## Ni₄GaO₈ (I4̄m2), (110) surface
r2SCAN results
work function: 5.53 eV

## LuTi2B4C (R-3m), (0001) surface
r2SCAN results
work function: 3.36 eV

## LaIr₂CdBi₂ (P4̄m2)
PBEsol results
volume: 24.3 Å³ per atom

## Rb₄Cu₃MgF₁₂ (Im3̄)
r2SCAN results
shear modulus: 30 GPa
Young's modulus: 77 GPa